DFT results

Ta3Se2 (space group I4/mmm, no. 139) / optB86b-vdW / density 11.99 g/cm³ / total DOS at the Fermi energy 0.42 per eV per atom
ScCo3C(111) surface (space group Pm-3m, no. 221) / r2SCAN / work function Φ 4.24 eV